Simulation summary

[r²SCAN] CsSe₃ in P1̄, no. 2: E_f = -0.65 eV atom⁻¹
[optPBE-vdW] Ti8CN3 in P-4m2, B substituting for N (site 1 of 2), 1 in 6 (remark: doubtful: it includes the strain energy of another functional's geometry): substitution energy E_sub = 3.62 eV
[optB88-vdW] Al₈CuMoTa in Cm, no. 8, neutral Cu antisite on the Al site (CuAl) (next to 7 Al, 3 Cu and 2 Mo), 33-atom cell, from the pure elements (remark: doubtful: it includes the strain energy of another functional's geometry): formation energy = 0.33 eV
[N12] Zn₃Pt in Pmmn, no. 59, Pd replacing Pt (PdPt), 1 in 8 (remark: doubtful: it includes the strain energy of another functional's geometry): substitution energy E_sub = 0.19 eV
[r²SCAN] MnCuSrSe₃ in P2₁/m, no. 11, neutral Mn antisite on the Cu site (MnCu), 24-atom cell: density of states within about 0.4 eV of the Fermi energy = 0.409 states/eV per atom, spin polarization ratio near the Fermi energy = 91.79 %, total spin magnetic moment of the cell = 22 μ_B, maximum site-projected spin moment = 4.286 μ_B
[r²SCAN] GaCr₃C₂ in P6₃/mmc, no. 194, neutral Ga antisite on the Cr site (GaCr) (6-fold site), 48-atom cell: mean outward relaxation of the nearest neighbours around the defect = 0.067 Å, greatest distance moved by any host atom = 0.128 Å
[GGA-PBEsol] Zn₆HgCdSe₈ in P4̄2m, no. 111, neutral Cd interstitial (Cdᵢ), 32-atom cell, from the pure elements: formation energy = 2.03 eV
[r²SCAN] SrEuAu2Zn4Ge2 in Amm2: density of states within about 0.4 eV of the Fermi energy = 0.787 states/eV per atom, spin polarization ratio near the Fermi energy = 62.32 %, Voigt–Reuss–Hill shear modulus = 36.75 GPa, VRH-averaged elastic modulus E = 94.96 GPa, maximum zone-centre phonon frequency ω_max of the modelled cell = 215.4 cm⁻¹, maximum site-projected spin moment = 6.837 μ_B
[r²SCAN] KAsF6 in R-3m, (11-20) surface, 11.2 Å film: ionization energy = 10.00 eV
[r²SCAN] TiAlSiN(112̄0) surface in P6₃mc, no. 186, 7.1 Å film (remark: doubtful: the cells may differ in a second way, such as a distortion that only some of them made, so their differences needn't come from the stated change): γ_surf = 0.70 J/m²
[HSE] LiAgAl2S4 in I-4, As substituting for S, 1 in 16: unit-cell edge length a = 5.680 Å, c-axis lattice parameter = 10.34 Å, mean dopant-site bond length (CN = 4) = 2.506 Å, relative change in mean atomic volume = 1.210 %
[HSE] PtTe₅(100) surface in P2/m, no. 10, 10.2 Å film: density of states within about 0.2 eV of the Fermi energy = 0.472 states/eV per atom
[rMS-RPBEl] Fe4Si3Ge in Im-3m: V/N = 10.7 Å³/atom
[PBE0@PBE] rock-salt AgCl(001) surface, 10.9 Å film: ionization energy = 7.13 eV [experimental value: AgCl (Fm-3m): ionisation energy 6 eV (photoemission threshold)]
[r²SCAN+SOC] InPt₂Ba(101̄0) surface in P6₃/mmc, no. 194, 12.0 Å film: density of states within about 0.2 eV of the Fermi energy = 0.520 states/eV per atom
[PBEsol+DMFT] 2H delafossite AlAgO₂, Nb replacing Ag (NbAg), 1 in 8: maximum long-time d-shell magnetic moment in the paramagnetic phase = 1.448 μ_B, largest instantaneous d-shell magnetic moment = 1.917 μ_B
[r²SCAN+D3(BJ)] PtSSe in Cm, no. 8: unit-cell edge length a = 21.71 Å, b-axis length = 3.637 Å, c-axis lattice parameter = 6.300 Å, interaxial angle β in the conventional cell = 106.9 °
[PBEsol+SOC] Al₂Co₃Mg(110) surface in P4/mmm, no. 123, 4.0 Å film: density of states within about 0.2 eV of the Fermi energy = 1.129 states/eV per atom, maximum site-projected spin moment = 1.298 μ_B, max. abs. orbital moment on a single atom = 0.106 μ_B
[GGA-PBEsol] stannite-type SnZnAg₂S₄, Gd replacing Ag (GdAg), 1 in 8: unit-cell edge length a = 5.553 Å, c-axis lattice parameter = 11.93 Å, mean dopant-site bond length (CN = 4) = 2.639 Å, relative change in mean atomic volume = 3.277 %
[optB88-vdW] HfAuCuIn in F-43m (remark: doubtful: it includes the strain energy of another functional's geometry): E_f = -0.28 eV atom⁻¹
[r²SCAN] MgPd2Ga in P4/mmm, neutral Mg-on-Pd antisite, 32-atom cell: mean outward relaxation of the nearest neighbours around the defect = 0.026 Å, greatest distance moved by any host atom = 0.106 Å
[r²SCAN] TiCr2AlC2 in P63/mmc, B substituting for C, 1 in 16: unit-cell edge length a = 2.967 Å, c-axis lattice parameter = 17.79 Å, mean dopant-site bond length (CN = 6) = 2.122 Å, relative change in mean atomic volume = 0.224 %
[optB88-vdW] WMoNb₂Se₈ in Pmm2, no. 25: density of states within about 0.4 eV of the Fermi energy = 0.583 states/eV per atom, alloy formation enthalpy from the Pmma parent compounds NbMoSe₄ and NbWSe₄ = 0.018 meV per atom
[GGA-PBEsol] InGa2Sn in P4/nmm, (100) surface, 4.9 Å film (remark: doubtful): density of states within about 0.2 eV of the Fermi energy = 0.547 states/eV per atom